Computed values

According to DD-RSH-CAM, a Cr-on-In substitution in zincblende indium antimonide has a nearest-neighbour distance dNN of Cr (neighbour: Sb), charge 0 of 2.72 Å, an off-centre displacement of the Cr atom at charge 0 of 0.01 Å, a nearest-neighbour distance dNN of Cr (neighbour: Sb), charge -1 of 2.73 Å and an off-centre displacement of the Cr atom at charge -1 of 0.05 Å.
According to DD-RSH-CAM, a Cr-on-Al substitution in aluminum antimonide (AlSb) in No. 216 (remark: this charge state isn't settled) has a nearest-neighbour distance dNN of Cr (neighbour: Sb), charge +1 of 2.71 Å, an off-centre displacement of the Cr atom at charge +1 of 0.14 Å, a nearest-neighbour distance dNN of Cr (neighbour: Sb), charge 0 of 2.69 Å, an off-centre displacement of the Cr atom at charge 0 of 0.06 Å, a nearest-neighbour distance dNN of Cr (neighbour: Sb), charge -1 of 2.71 Å and an off-centre displacement of the Cr atom at charge -1 of 0.01 Å.